Calculated properties

With DFT-PBEsol, we obtain for monoclinic O<sub>12</sub>P<sub>2</sub>SbSr<sub>5</sub> (P2/m, no. 10) (remark: doubtful: the cell and its end members may not have kept one structure) an energy relative to the composition-weighted average of Sr<sub>5</sub>Sb<sub>3</sub>O<sub>12</sub> and Sr<sub>5</sub>P<sub>3</sub>O<sub>12</sub> in their P-1 forms of -64.50 meV/atom.